Calculated properties

[TASK] interstitial C near the SiO2/4H-SiC interfaces on both polar faces, 6.1 Å into the 4H-SiC from interface 2, the C face, (000-1), of 4H-SiC against SiO2, bonded to 1 C + 2 Si at charge +2, bonded to 4 Si at charge -2 (remark: one site in one model; a lower state of another sort isn't counted; the defect moves or rebonds away from this site; the same calculation in HSE06 missed its lab check): (0/-1) charge transition level above the VBM of 4H-SiC = 2.38 eV, (-1/-2) charge transition level above the VBM of 4H-SiC = 2.31 eV
[HISS] a C dangling bond (backed by three Si) near the interface of Al2O3 on 4H-SiC(0001), 1.0 Å into the 4H-SiC from interface 2, the C face, (000-1), of 4H-SiC against Al2O3 (remark: one site in one model; one charge is only metastable; the same calculation in HSE06 failed its lab check): (+1/0) charge transition level above the VBM of 4H-SiC = -0.15 eV